Simulation summary

1. Te_S defect in a free-standing 1T-SnS<sub>2</sub> monolayer: rev-vdW-DF2 (remark: such values missed their lab check) (0/+2) transition level above the valence band -0.12 eV, (0/+2) transition level below the conduction band 1.60 eV, absolute (+2/0) transition level (vacuum level = 0) -7.06 eV
2. an extra Ga atom in organosilicate glass (SiCOH) with CH2 as a quarter of its bridges, mean over cells' lowest sites: DD-PBE0 on r2SCAN geometries (remark: not checked against measurements; the glass is a bond-switching model) (+1/+3) transition level above the valence band 1.62 eV, (0/+1) donor level above the valence band 5.59 eV
3. trigonal Te (space group P3121), As on Te's site: DD-RSH-CAM + a hydrogenic model with r2SCAN's band mass (remark: an unsure finite-size correction; spin-orbit coupling matters here, and is left out; this method missed its lab check) acceptor ionization energy (-1/0) 0.00 eV, (-1/0) acceptor level below the conduction band 0.44 eV
4. zinc-blende AlP (space group F-43m), Sn on P's site: DD-RSH-CAM (remark: this method missed its lab check) (0/+1) donor level above the valence band 0.83 eV, donor ionization energy (0/+1) 1.66 eV, acceptor ionization energy (-1/0) 1.37 eV, (-1/0) acceptor level below the conduction band 1.12 eV
5. c-Si, Pt<sub>Si</sub> defect, lowest-energy structure taken separately for each charge: r2SCAN meta-GGA (remark: the spin is unsure) acceptor ionization energy (-1/0) 0.70 eV, pressure coefficient of ε(0/-1) − E<sub>V</sub> 0 meV/GPa, shift per unit pressure of the (0/-1) trap depth measured from the conduction band edge, E<sub>C</sub> − E<sub>T</sub> -17 meV/GPa [measured: Si (Fd-3m): defect level above the valence band 0.42 eV (for Pt, acceptor)]
6. alpha-quartz GeO2 (space group P3121), interstitial Ta: r2SCAN with HSE06 band edges (remark: a lower state may be missing; spin-orbit coupling matters here, and is left out; less sure for a partly filled d or f shell; an unsure finite-size correction; the host's gap may be too narrow; the guest may have taken a host atom's site) (+1/+3) transition level above the valence band 3.07 eV, (+1/+3) transition level below the conduction band 2.42 eV
7. ferroelectric orthorhombic HfO<sub>2</sub>, V<sub>Hf</sub> defect, total magnetization (μB): 0 for q = 0, 1 for q = -1: HSE06 hybrid DFT (remark: the same atoms are lower as another defect) acceptor ionization energy (-1/0) 1.61 eV, (-1/0) acceptor level below the conduction band 4.48 eV
8. 4H-SiC (space group P63mc), B on C's site next to P on Si's site, in its lowest form at each charge: HSE06 hybrid DFT (remark: not checked against measurements) (0/+1) donor level above the valence band 0.19 eV, pressure coefficient of ε(+1/0) − E<sub>V</sub> 1 meV/GPa, shift per unit pressure of the (+1/0) trap depth measured from the conduction band edge, E<sub>C</sub> − E<sub>T</sub> 1 meV/GPa
9. interstitial oxygen in amorphous indium zinc oxide (In:Zn = 1:5), at a site where it rests at charge 0 as a peroxide ion, with O bonded to In at 2.13 Å, In at 2.44 Å, and O bonded to Zn at 1.97 Å, Zn at 2.07 Å, In at 2.22 Å: r2SCAN meta-GGA (remark: a learned potential made the glass; not checked against measurements, and a related check on crystals missed; one site in one model) (-2/0) transition level above the valence band 0.24 eV
10. complex of Nb_Mo and a nearby H adatom in unsupported monolayer 2H-MoS<sub>2</sub>: HSE06 hybrid DFT (remark: the same atoms are lower as another defect; such values missed their lab check) acceptor ionization energy (-1/0) 2.27 eV, (-1/0) acceptor level below the conduction band -0.05 eV, absolute (0/-1) transition level (vacuum level = 0) -4.11 eV
11. monolayer puckered SnS (free-standing) containing Zn_Sn: dielectric-dependent range-separated hybrid r2SCAN (remark: the defect holds the carrier little better than the perfect sheet does; such values missed their lab check) (-2/0) transition level above the valence band 2.63 eV, (-2/0) transition level below the conduction band 0.45 eV, absolute (0/-2) transition level (vacuum level = 0) -3.04 eV
12. wurtzite InN, Ta<sub>i</sub> defect: DD-RSH-CAM + a hydrogenic model with r2SCAN's band mass (remark: an unsure finite-size correction; a lower state may be missing; spin-orbit coupling matters here, and is left out; less sure for a partly filled d or f shell; the guest may have taken a host atom's site; this method missed its lab check) (+4/+5) transition level above the valence band 0.55 eV, (+4/+5) transition level below the conduction band 0.13 eV
13. Se-site Ga in free-standing GaSe single layer: dielectric-dependent range-separated hybrid r2SCAN (remark: the defect holds the carrier little better than the perfect sheet does; such values missed their lab check) (+1/+2) double donor level above the valence band 0.04 eV, (+1/+2) double donor level below the conduction band 3.70 eV, absolute (+2/+1) transition level (vacuum level = 0) -6.76 eV
14. N on O's site in amorphous In-Ga-Zn oxide (In:Ga:Zn = 1:2:1), at an O site originally bonded to Zn at 1.99 Å, In at 2.16 Å, Ga at 2.18 Å, In at 2.23 Å: HSE06 hybrid DFT (remark: a learned potential made the glass; not checked against measurements, and a related check on crystals missed; one site in one model) (-1/+1) transition level above the valence band 1.42 eV
15. Os adatom on free-standing monolayer 2H-MoTe<sub>2</sub>: r2SCAN+rVV10 (remark: the same atoms are lower as another defect; such values missed their lab check) (0/+1) donor level above the valence band -0.05 eV, donor ionization energy (0/+1) 1.22 eV, absolute (+1/0) transition level (vacuum level = 0) -5.12 eV, acceptor ionization energy (-1/0) 1.07 eV, (-1/0) acceptor level below the conduction band 0.10 eV, absolute (0/-1) transition level (vacuum level = 0) -4.00 eV
16. fluorite CaF<sub>2</sub>, As<sub>F</sub> defect: DD-RSH-CAM (remark: a charge may not be stable; the host's gap may be too wide) (+3/+4) transition level above the valence band 6.50 eV, (+3/+4) transition level below the conduction band 6.84 eV, (+2/+3) triple donor level above the valence band 6.55 eV, (+2/+3) triple donor level below the conduction band 6.79 eV
17. adatom of Se on the Se face on free-standing monolayer WSSe (Janus 2H): rev-vdW-DF2 (remark: such values missed their lab check) acceptor ionization energy (-1/0) 1.82 eV, (-1/0) acceptor level below the conduction band -0.07 eV, absolute (0/-1) transition level (vacuum level = 0) -3.82 eV
18. α-quartz SiO<sub>2</sub> (space group No. 154), Nb<sub>Si</sub> defect: HSE06 hybrid DFT (remark: less sure for a partly filled d or f shell; the host's gap may be too narrow; this method missed its lab check) (0/+1) donor level above the valence band 4.72 eV, donor ionization energy (0/+1) 3.11 eV
19. N on Se's site beside a vacancy of Se across the layer in free-standing monolayer 2H-WSe2: dielectric-dependent range-separated hybrid r2SCAN (remark: such values missed their lab check) (0/+1) donor level above the valence band 0.90 eV, donor ionization energy (0/+1) 1.68 eV, absolute (+1/0) transition level (vacuum level = 0) -4.87 eV, acceptor ionization energy (-1/0) 1.82 eV, (-1/0) acceptor level below the conduction band 0.75 eV, absolute (0/-1) transition level (vacuum level = 0) -3.94 eV
20. CuAu-I ordered In<sub>0.5</sub>Ga<sub>0.5</sub>As (space group No. 115), Ir<sub>Ga</sub> defect, total magnetization (μB): 0 for q = +2, 1 for q = +1: HISS (remark: this method missed its lab check) (+1/+2) double donor level above the valence band 0.05 eV, (+1/+2) double donor level below the conduction band 0.90 eV
21. normal spinel Al<sub>2</sub>MgO<sub>4</sub>, H<sub>O</sub> defect: r2SCAN with HSE06 band edges (remark: a charge may not be stable; the host's gap may be too narrow; the carriers probably lie mostly on the host's atoms; this method missed its lab check) (-1/+1) transition level above the valence band 6.66 eV, (-1/+1) transition level below the conduction band 0.53 eV
22. beta-Si<sub>3</sub>N<sub>4</sub>, O<sub>i</sub>–C<sub>N</sub> complex, lowest-energy structure taken separately for each charge: DD-r2SCAN (remark: not checked against measurements) acceptor ionization energy (-1/0) 2.02 eV, pressure coefficient of ε(0/-1) − E<sub>V</sub> -6 meV/GPa, shift per unit pressure of the (0/-1) trap depth measured from the conduction band edge, E<sub>C</sub> − E<sub>T</sub> 20 meV/GPa
23. t-ZrO<sub>2</sub>, Sb<sub>Zr</sub> defect: r2SCAN with HSE06 band edges (remark: the host's gap may be too narrow; this method missed its lab check) (-1/+1) transition level above the valence band 3.58 eV, (-1/+1) transition level below the conduction band 2.13 eV
24. ceria (CeO<sub>2</sub>), Zn<sub>i</sub> defect: r2SCAN with HSE06 band edges + a polaron self-interaction correction (remark: r2SCAN misplaces the host's 4f levels; a lower state may be missing; the host's gap may be too narrow) (+1/+2) double donor level above the valence band 3.21 eV, (+1/+2) double donor level below the conduction band 0.42 eV
25. antimonselite (Sb<sub>2</sub>Se<sub>3</sub>), Y<sub>Sb</sub> defect, substitutional on Wyckoff letter c (multiplicity 4), selenium coordination number 6, mean neighbour distance 2.95 Å: HSE06 hybrid DFT (remark: the carriers may be the host's own; a charge may not be stable) (-2/0) transition level above the valence band 1.35 eV, (-2/0) transition level below the conduction band 0.11 eV
26. orthorhombic GeSe, F<sub>Se</sub> defect: HSE06 hybrid DFT (remark: this method missed its lab check) (-1/+1) transition level above the valence band 0.90 eV, (-1/+1) transition level below the conduction band 0.46 eV
27. Ni_Hf defect in a free-standing 1T-HfS<sub>2</sub> monolayer: r2SCAN+rVV10+SOC (remark: such values missed their lab check) (+1/+2) double donor level above the valence band -0.41 eV, (+1/+2) double donor level below the conduction band 1.97 eV, absolute (+2/+1) transition level (vacuum level = 0) -7.05 eV, (0/+1) donor level above the valence band -0.63 eV, donor ionization energy (0/+1) 2.20 eV, absolute (+1/0) transition level (vacuum level = 0) -7.28 eV
28. triclinic ordered Hf<sub>0.5</sub>Zr<sub>0.5</sub>O<sub>2</sub> (space group No. 2), N<sub>O</sub> defect, chemically ordered alloy, 2i lattice site, neighbour shell of 1 Hf, 2 Zr and 1 O with mean radius 2.20 Å: DD-RSH-CAM (remark: an unsure finite-size correction; this method missed its lab check) (+4/+5) transition level above the valence band 1.43 eV, (+4/+5) transition level below the conduction band 5.08 eV
29. α-GaN, Sb<sub>Ga</sub> defect: DD-RSH-CAM (remark: a charge may not be stable) (+1/+2) double donor level above the valence band 3.08 eV, (+1/+2) double donor level below the conduction band 0.55 eV, (0/+1) donor level above the valence band 3.17 eV, donor ionization energy (0/+1) 0.46 eV
30. 2H-WS<sub>2</sub> (space group No. 194), Gd<sub>W</sub> defect: HSE06 hybrid DFT (remark: a charge may not be stable; not checked against measurements; 4f levels left out) (-3/-2) triple acceptor level above the valence band 1.56 eV, (-3/-2) triple acceptor level below the conduction band 0.03 eV
31. cubic BN, V<sub>B</sub>–O<sub>N</sub> complex, lowest-energy structure taken separately for each charge: r2SCAN meta-GGA (remark: not checked against measurements) acceptor ionization energy (-1/0) 1.71 eV, pressure coefficient of ε(0/-1) − E<sub>V</sub> 2 meV/GPa, shift per unit pressure of the (0/-1) trap depth measured from the conduction band edge, E<sub>C</sub> − E<sub>T</sub> 1 meV/GPa
32. Si_Se defect in a free-standing 1T-PtSe<sub>2</sub> monolayer: r2SCAN+rVV10 (remark: such values missed their lab check) (0/+1) donor level above the valence band -0.10 eV, donor ionization energy (0/+1) 1.67 eV, absolute (+1/0) transition level (vacuum level = 0) -6.05 eV, acceptor ionization energy (-1/0) 1.49 eV, (-1/0) acceptor level below the conduction band 0.08 eV, absolute (0/-1) transition level (vacuum level = 0) -4.46 eV